| Crystal | Case | Theory | Remark | Result |
|---|---|---|---|---|
| Ti substituting for Ni at the (110) twin boundary in MnP-type NiSi | 1.47 solute atoms per nm² | r2SCAN | not checked against measurements | E_seg (best site, relative to the matching site in bulk NiSi, negative if bound) -0.71 eV |
| amorphous multicomponent oxide with In, Ga and Zn cations in a mole ratio of 1:3:6 | In atom (neighbours O at 2.04, 2.09, 2.11, 2.28 and 2.45 Å; nearest metal Ga at 2.90 Å; 3.59 Å from the defect) at an O vacancy (charge +1; the missing O was bonded to 1 In, 1 Ga and 1 Zn; nearest metals Ga at 2.1 Å, In at 2.1 Å, Zn at 2.5 Å, Zn at 3.2 Å and Ga at 3.4 Å) | r2SCAN | not checked against measurements; a learned potential made the glass; this method's Ga and In couplings were 30 to 70% too small in two measured radicals; the isotropic part lacks core polarization; this form is never the stable one in HSE06 | isotropic hyperfine parameter a for In-115 63.2 MHz; ¹¹⁵In HFCC (smallest-magnitude principal component) 62.2 MHz; ¹¹⁵In HFCC (intermediate-magnitude principal component) 62.4 MHz; ¹¹⁵In HFCC (largest-magnitude principal component) 64.9 MHz |
| Σ11 (441)/(-2-25)[1-10] asymmetric tilt grain boundary in CsCl-type RuAl | - | r2SCAN | - | radius of the largest sphere that contains no nucleus 2.13 Å |
| the reaction Si2H6* + Br* → SiH3SiH2* + HBr* on Si-terminated C49-TiSi2(021) (axes a < c < b) | - | harmonic transition-state theory on r2SCAN+rVV10//rev-vdW-DF2 | the same calculation in rev-vdW-DF2 missed its lab check on barriers; probably too high; only an estimate, as no saddle converged | base-10 logarithm of the per-site forward rate constant in s⁻¹ at 200 °C and unit coverages 6.8; base-10 logarithm of the per-site forward rate constant in s⁻¹ at 300 °C and unit coverages 7.8; base-10 logarithm of the per-site forward rate constant in s⁻¹ at 400 °C and unit coverages 8.5; log10 of the reverse rate constant in s⁻¹ at 300 °C, per site at unit coverages 13.1 |
| C vacancy near the interface of SiO2 on 4H-SiC(11-20) | 6.8 Å into the 4H-SiC from interface 2, at a site bonded to 4 Si | r2SCAN | one site in one model; shallow levels aren't counted | lowest-formation-energy charge state with the Fermi level at the valence band edge of 4H-SiC 2 e; thermodynamically stable charge state with the Fermi level at the 4H-SiC CBM -2 e |
| low quartz (silica) | vanadium dopant on a Si site, charge -1, spin 1, about C2 symmetry, nucleus: V with 4 O at 1.86 Å, part of the defect and with the most spin | HSE06 | transition-metal guests' couplings missed their lab check; the orbital term is left out, and may be large | isotropic part of the ⁵¹V A tensor -126 MHz; b(⁵¹V) (A_∥ = a + 2b) 0.96 MHz |
| reaction in water of the HF2⁻ anion with the silicon nitride model compound Si(NH2)3-NHSi(NH2)3 to break the Si–N bond | 3 further explicit waters, etchant at 1 mol/L, associative path | LC-ωPBE-D3(BJ)/SMD//B3LYP-D4 | this method missed its lab check | TS4 Gibbs energy ΔG referenced to the separate reactants at 25 °C (Si–N bond rupture) 14.8 kJ/mol; ΔG of the product complex vs. separated reactants (25 °C) -46.6 kJ/mol |
| the reaction SiO* → O* + Si* on Co/Si-terminated CoSi(100) | - | r2SCAN+rVV10//rev-vdW-DF2 | the same calculation in rev-vdW-DF2 missed its lab check; the energy of spin polarization is rev-vdW-DF2's; the slab's lower magnetic state isn't used | intrinsic activation energy of the surface step, from the adsorbed reactant 0.68 eV; transition-state energy relative to the gas-phase reactant -2.36 eV |